| Compound | System | Functional | Remark | Energy of the adsorbed products relative to the separated reactants, with surface annealing [eV] |
|---|---|---|---|---|
| amorphous Al<sub>2</sub>O<sub>3</sub> with 7.2 OH per 100 Å² of surface | reaction AlMe3 → AlMe2* + Me* (AlMe3 = trimethylaluminium), supercell area of 1.11 nm² | rev-vdW-DF2//r2SCAN+rVV10 | not checked against measurements; one patch of a glass that a learned potential made; other bonds change too; the slab has a lower form | -1.71 |